{"compound": "amorphous InGaZnO4 of low density (5.53 g/cm³)", "system": "In atom (with a share of the trapped electrons; neighbours O at 2.06, 2.13, 2.29 and 2.40 Å; nearest metal In at 2.76 Å; 2.03 Å from the defect) at an O vacancy (charge 0; the missing O was bonded to 4 In; nearest metals In at 2.0 Å, In at 2.1 Å, In at 2.5 Å, In at 2.5 Å and Ga at 3.5 Å)", "method": "r2SCAN ΔSCF", "remark": "not checked against measurements; a learned potential made the glass", "ΔEB(In 3d) with respect to the pristine-film In average [eV]": -0.33}